[r²SCAN with HSE06 band edges] Zn2MoO7Te (space group P2_1), Co replacing Zn, position 2a, x/a = 0.02, y/b = 0, z/c = 0.26: E_ZPL (electron capture, initial charge +1) = 3.10 eV, Franck–Condon shift for electron capture at charge +1 = 0.69 eV, average vibrational quantum for electron capture by a centre of charge +1 = 72 meV, lower bound on the Huang–Rhys factor S for electron capture in charge state +1 = 9.7, classical nonradiative multiphonon (NMP) barrier for electron capture in charge state +1 = 2.08 eV, PL band maximum ħω_max for radiative capture of a CBM electron in charge state +1 = 2.41 eV
[DFT (r2SCAN)] Mn12Tm (space group I-4m2), isolated Ta solute atom (remark: it replaces Mn; 4f moments left out): solution enthalpy at the solid solubility limit = 0.59 eV, solute-induced volume change = -1.4 Å³ per solute atom, magnetic moment of the solute atom = 0.4 Bohr magnetons
[hybrid DFT (HSE06)] Ge(Se1−xSx)2 (x = 0.375) (space group I-42d), disordered solid solution: calculated E_gap = 2.66 eV
[DFT (r2SCAN)] Hf(SeO3)2 (hafnium selenite) (space group P2_1/c), (10-2) surface, terminated by a half layer of HfSe2, with O beneath, from the bulk band edges: ionisation energy = 7.19 eV
[DFT (r2SCAN)] GaSc3N (space group Pm-3m), (111) surface, terminated by a half layer of N, with Sc3Ga beneath: surface energy = 1.95 J m⁻²
[DFT (r2SCAN)] Bi10O24Se3 (space group C2), self-localized electron: stabilisation energy of the self-trapped state = 1.32 eV, level position below the CBM = 3.09 eV, distortion energy E_dist = 1.77 eV
[DFT (r2SCAN)] ordered TiGe0.5Si0.5 (space group Amm2), (001) surface, Ge-terminated, with Ti beneath: electron work function = 4.59 eV
[r²SCAN with HSE06 band edges] kesterite CZTS, Mg replacing Cu, growth environment most conducive to this defect, lattice site 2c (0, 0.5, 0.25): formation energy (charge +1, Fermi level at VBM) = -0.12 eV, formation energy (charge 0, Fermi level at VBM) = 1.17 eV